DFT results

Calculations on amorphous silicon aluminum titanium phosphorus oxide (Si₀.₃₆Al₀.₃₂Ti₀.₂₅P₀.₀₇O₁.₈₇₅) with r2SCAN with HSE06's shift (remark: a learned potential made the glass) yield a calculated Tauc gap of 4.36 eV and a refractive index at 633 nm of 1.729.
Calculations on amorphous hafnium lead oxide (Hf₀.₈₅Pb₀.₁₅O₁.₈₅) with r2SCAN with HSE06's shift (remark: a learned potential made the glass) yield a calculated Tauc gap of 4.46 eV and a refractive index at 633 nm of 2.132.
With r2SCAN with HSE06's shift, we obtain for a-Se-Ga-As (30 at.% Ga and 11 at.% As, balance Se) (remark: a learned potential made the glass; this method failed a lab check: Tauc gap, between like materials) a calculated Tauc gap of 1.66 eV.
Calculations on amorphous silicon sodium phosphorus aluminum oxide (Si₀.₅Na₀.₂₃P₀.₂₁Al₀.₀₆O₁.₇₃) with r2SCAN with HSE06's shift (remark: a learned potential made the glass) yield a calculated Tauc gap of 6.91 eV and a refractive index at 633 nm of 1.478.
With r2SCAN with HSE06's shift, we obtain for amorphous La57Si33Al10 oxide (remark: a learned potential made the glass) a calculated Tauc gap of 5.89 eV and a refractive index at 633 nm of 1.861.
With r2SCAN with HSE06's shift, we obtain for amorphous niobium silicon oxide (Nb₀.₅Si₀.₅O₂.₂₅) (remark: a learned potential made the glass) a calculated Tauc gap of 4.53 eV and a refractive index at 633 nm of 1.764.
With r2SCAN with HSE06's shift, we obtain for amorphous tin aluminum silicon oxide (Sn₀.₆₅Al₀.₁₉Si₀.₁₆O₁.₉₀₅) (remark: a learned potential made the glass) a calculated Tauc gap of 2.78 eV and a refractive index at 633 nm of 1.915.
Calculations on amorphous Ga50In31W19 oxide with r2SCAN with HSE06's shift (remark: a learned potential made the glass) yield a calculated Tauc gap of 3.83 eV and a refractive index at 633 nm of 1.964.
Calculations on amorphous tin indium silicon oxide (Sn₀.₃₉In₀.₃₁Si₀.₃O₁.₈₄₅) with r2SCAN with HSE06's shift (remark: a learned potential made the glass) yield a calculated Tauc gap of 2.91 eV and a refractive index at 633 nm of 1.881.
With r2SCAN with HSE06's shift, we obtain for amorphous indium silicon tungsten oxide (In₀.₅₇Si₀.₂₅W₀.₁₈O₁.₈₉₅) (remark: a learned potential made the glass) a calculated Tauc gap of 3.85 eV and a refractive index at 633 nm of 1.914.
Calculations on amorphous Ge39As22Se39 with r2SCAN with HSE06's shift (remark: a learned potential made the glass; this method failed a lab check: Tauc gap, between like materials) yield a calculated Tauc gap of 0.880 eV.
With r2SCAN with HSE06's shift, we obtain for a-Te-Sb (34 at.% Sb, balance Te) (remark: a learned potential made the glass; this method failed a lab check: Tauc gap, between like materials) a calculated Tauc gap of 0.700 eV.
With r2SCAN with HSE06's shift, we obtain for a-AlScON (30.7 at.% Al, 10.2 at.% Sc, 54.3 at.% O and 4.7 at.% N) (remark: a learned potential made the glass) a calculated Tauc gap of 5.37 eV and a refractive index at 633 nm of 1.824.
Calculations on amorphous titanium niobium silicon oxide (Ti₀.₆₇Nb₀.₂₅Si₀.₀₈O₂.₁₂₅) with r2SCAN with HSE06's shift (remark: a learned potential made the glass) yield a calculated Tauc gap of 4.04 eV and a refractive index at 633 nm of 2.257.
Calculations on amorphous Ge35Sb16Te49 with r2SCAN with HSE06's shift (remark: a learned potential made the glass; this method failed a lab check: Tauc gap, between like materials) yield a calculated Tauc gap of 0.348 eV.
With r2SCAN with HSE06's shift, we obtain for amorphous hafnium lanthanum strontium niobium oxide (Hf₀.₅La₀.₂₄Sr₀.₂Nb₀.₀₆O₁.₇₁) (remark: a learned potential made the glass) a calculated Tauc gap of 4.87 eV and a refractive index at 633 nm of 2.002.
Calculations on amorphous Hf77Mg23 oxide with r2SCAN with HSE06's shift (remark: a learned potential made the glass) yield a calculated Tauc gap of 5.63 eV and a refractive index at 633 nm of 2.028.
Calculations on amorphous Zr72Si21Al7 oxide with r2SCAN with HSE06's shift (remark: a learned potential made the glass) yield a calculated Tauc gap of 5.29 eV and a refractive index at 633 nm of 2.020.
With r2SCAN with HSE06's shift, we obtain for a-Te-Ge-As (24 at.% Ge and 12 at.% As, balance Te) (remark: a learned potential made the glass; this method failed a lab check: Tauc gap, between like materials) a calculated Tauc gap of 0.594 eV.
With r2SCAN with HSE06's shift, we obtain for amorphous aluminum barium oxide (Al₀.₅Ba₀.₅O₁.₂₅) (remark: a learned potential made the glass) a calculated Tauc gap of 4.81 eV and a refractive index at 633 nm of 1.763.
Calculations on a-SiZrON (29.3 at.% Si, 9.8 at.% Zr, 26.8 at.% O and 34.1 at.% N) with r2SCAN with HSE06's shift (remark: a learned potential made the glass) yield a calculated Tauc gap of 3.88 eV and a refractive index at 633 nm of 1.998.
With r2SCAN with HSE06's shift, we obtain for a-AlSrSiBaON (20 at.% Al, 12 at.% Sr, 10.2 at.% Si, 2.2 at.% Ba, 37.8 at.% O and 17.8 at.% N) (remark: a learned potential made the glass) a calculated Tauc gap of 4.40 eV and a refractive index at 633 nm of 1.797.
With r2SCAN with HSE06's shift, we obtain for a-HZO (Zr:Hf = 66:34) (remark: a learned potential made the glass) a calculated Tauc gap of 5.13 eV and a refractive index at 633 nm of 2.175.
Calculations on amorphous aluminum hafnium zirconium oxide (Al₀.₃₆Hf₀.₃₄Zr₀.₃O₁.₈₂) with r2SCAN with HSE06's shift (remark: a learned potential made the glass) yield a calculated Tauc gap of 5.38 eV and a refractive index at 633 nm of 2.012.
Calculations on BSiZnOx glass (B:Si:Zn = 54:32:14) with r2SCAN with HSE06's shift (remark: a learned potential made the glass) yield a calculated Tauc gap of 5.99 eV and a refractive index at 633 nm of 1.518.
Calculations on amorphous Al52La36Zr12 oxide with r2SCAN with HSE06's shift (remark: a learned potential made the glass) yield a calculated Tauc gap of 5.70 eV and a refractive index at 633 nm of 1.886.
Calculations on amorphous silicon boron aluminum oxide (Si₀.₅₁B₀.₃₆Al₀.₁₃O₁.₇₅₅) with r2SCAN with HSE06's shift (remark: a learned potential made the glass) yield a calculated Tauc gap of 7.72 eV and a refractive index at 633 nm of 1.484.
With r2SCAN with HSE06's shift, we obtain for amorphous Zr50Ta19Ti17Al14 oxide (remark: a learned potential made the glass) a calculated Tauc gap of 4.48 eV and a refractive index at 633 nm of 2.141.
With r2SCAN with HSE06's shift, we obtain for a-SiON (39.8 at.% Si, 21.7 at.% O and 38.6 at.% N) (remark: a learned potential made the glass) a calculated Tauc gap of 5.12 eV and a refractive index at 633 nm of 1.854.
Calculations on amorphous yttrium zirconium titanium oxide (Y₀.₇Zr₀.₁₈Ti₀.₁₂O₁.₆₅) with r2SCAN with HSE06's shift (remark: a learned potential made the glass) yield a calculated Tauc gap of 4.56 eV and a refractive index at 633 nm of 2.053.
With r2SCAN with HSE06's shift, we obtain for amorphous Hf67Nb33 oxide (remark: a learned potential made the glass) a calculated Tauc gap of 4.34 eV and a refractive index at 633 nm of 2.135.
With r2SCAN with HSE06's shift, we obtain for amorphous Zr67Ti33 oxide (remark: a learned potential made the glass) a calculated Tauc gap of 4.30 eV and a refractive index at 633 nm of 2.260.